## CaCd2P2 (P-3m1)
HSE06 under pressure (with r²SCAN's cells and pressures) results
HSE06 volume deformation potential of the minimum direct band gap: -3.82 eV

## Rb2K4CdP2Te (No. 166)
HSE06 under pressure (with r²SCAN's cells and pressures) results
HSE06 volume deformation potential of the minimum direct band gap: -2.83 eV